crystal, symmetry, system, functional, result
cubic CrCo2Ge(110) slab, "Fm-3m, #225", 8.0 Å film, DFT-PBEsol, mean distance to the nearest neighbour 2.367 Å; distance between the film's outermost nuclei 6.168 Å; shortest distance between two atoms 2.273 Å
monoclinic IrCo3Te8, "C2/m, #12", "nanosheet, 2 layers", r²SCAN+rVV10, mean distance to the nearest neighbour 2.544 Å; height between the outermost atoms 8.427 Å; mean spacing of the layers 5.565 Å
cubic Nb(111) slab, "Fd-3m, #227", 15.4 Å film, DFT-r2SCAN, mean distance to the nearest neighbour 2.802 Å; distance between the film's outermost nuclei 13.11 Å; shortest distance between two atoms 2.650 Å
MnFe3Co, -, "(010)-oriented film, about 8 Å thick (on the ordered crystal's own axes), with Pd for the outermost Mn", DFT-PBEsol, mean distance to the nearest neighbour 2.375 Å; height between the outermost atoms 6.351 Å; distance from a replaced site to the nearest atom of the rest of the film 2.508 Å
tetragonal V2CoPd(110) slab, "P4/mmm, #123", 5.5 Å film, DFT-r2SCAN, mean distance to the nearest neighbour 2.444 Å; distance between the film's outermost nuclei 3.906 Å; shortest distance between two atoms 2.325 Å
WInO4, P21/c, "(010) surface, 7.2 Å film", DFT-r2SCAN, mean distance to the nearest neighbour 1.911 Å; distance between the film's outermost nuclei 7.098 Å; shortest distance between two atoms 1.773 Å
hexagonal Be2Hf(11-20) slab, "P6/mmm, #191", 9.4 Å film, DFT-r2SCAN, mean distance to the nearest neighbour 2.321 Å; distance between the film's outermost nuclei 7.458 Å; shortest distance between two atoms 2.156 Å
Zr4S7Se, Cm, "sheet, 3 layers", HSE06+D3, mean distance to the nearest neighbour 2.564 Å; height between the outermost atoms 15.28 Å; mean spacing of the layers 6.103 Å
orthorhombic PbTe2(001) slab, "Pnnm, #58", 9.5 Å film, DFT-r2SCAN, mean distance to the nearest neighbour 2.864 Å; distance between the film's outermost nuclei 7.236 Å; shortest distance between two atoms 2.751 Å
tetragonal NbRh2Al(110) slab, "P4/mmm, #123", 8.1 Å film, DFT-r2SCAN, mean distance to the nearest neighbour 2.587 Å; distance between the film's outermost nuclei 6.377 Å; shortest distance between two atoms 2.518 Å
BaLaPd2Ga2, -, "(11-20)-oriented film, about 9 Å thick, with Al for the outermost Ga", DFT-PBEsol, mean distance to the nearest neighbour 2.694 Å; height between the outermost atoms 6.986 Å; distance from a replaced site to the nearest atom of the rest of the film 2.452 Å
cubic IrRhZnSi(110) slab, "F-43m, #216", 6.3 Å film, DFT-r2SCAN, mean distance to the nearest neighbour 2.497 Å; distance between the film's outermost nuclei 5.025 Å; shortest distance between two atoms 2.465 Å
tetragonal Pd4Ag3(001) slab, "I4/mmm, #139", 14.0 Å film, DFT-r2SCAN, mean distance to the nearest neighbour 2.786 Å; distance between the film's outermost nuclei 11.93 Å; shortest distance between two atoms 2.775 Å
rhombohedral PtPd2Ge4(11-20) slab, "R-3m, #166", 5.9 Å film, DFT-r2SCAN, mean distance to the nearest neighbour 2.476 Å; distance between the film's outermost nuclei 4.194 Å; shortest distance between two atoms 2.446 Å
Ba2PdSn6, P-3m1, "(10-10) surface, 11.9 Å film", DFT-r2SCAN, mean distance to the nearest neighbour 2.925 Å; distance between the film's outermost nuclei 9.851 Å; shortest distance between two atoms 2.702 Å
monoclinic La2Rh2In3(100) slab, "C2/m, #12", 9.4 Å film, DFT-r2SCAN, mean distance to the nearest neighbour 2.612 Å; distance between the film's outermost nuclei 7.665 Å; shortest distance between two atoms 2.447 Å